First-principles data

rocksalt SrO/BaO (001) superlattice, 3 and 1 cation planes in turn, stress-free by HSE06 on r2SCAN+rVV10 geometries (remark: not checked against measurements) -> energy relative to 0.75 rock-salt SrO + 0.25 rock-salt BaO 58.9 meV per formula unit